Simulation summary

α-cristobalite SiO2(101) with 4.9 Q3 silanols (single Si-OH) per nm², reaction OH* + aniline → NHPh* + H2O (surface group's replacement), 1.63 nm² cell | r2SCAN+rVV10 | ΔZPE‡ (transition state minus adsorbed state): -0.01 eV | zero-point energy correction to the transition-state energy relative to the separated reactants: 0.05 eV | zero-point vibrational contribution to ΔE_ads in the pre-reaction state: 0.06 eV | difference in zero-point energy between the separated products and the separated reactants (products minus reactants): -0.06 eV
3C-silicon carbide, Be substituting for Si (Be_Si), in its lowest form at each charge | DD-r2SCAN (remark: not checked against measurements) | triply degenerate eigenvalue of the elastic dipole tensor (q = -2, EF = Ev, > 0 for dilatation of the crystal): -0.2 eV
Ga-for-Ta substitution in amorphous Ta2N, mean over sites | PBEsol on r2SCAN geometries (remark: not checked against measurements; a learned potential made the glass; only 1 site gave a value; sites were chosen for an easy hop of the host's atom) | impurity–vacancy binding energy with a neighboring V_Ta (positive values mean attraction): 0.37 eV | hopping barrier to a neighbouring vacant Ta site: 0.40 eV | vacancy-assisted diffusion activation energy measured from the Ta self-diffusion value (difference of migration barriers, less the binding to the vacancy): -0.56 eV
amorphous Al2O3 film with TiN(001) top and bottom electrodes and 5.2 × 10¹⁴ cm⁻² of extra oxygen, mean line of the regular O atoms 3 to 5.5 Å from the metal in the amorphous Al2O3 in a stack | PBEsol ΔSCF on r2SCAN geometries (remark: one small model of the interface; the stack has a lower, rebuilt form; the oxide's binding energies are probably too high) | oxygen 1s photoelectron binding energy Eb below the Fermi level, calibrated to one experimental reference line: 530.82 eV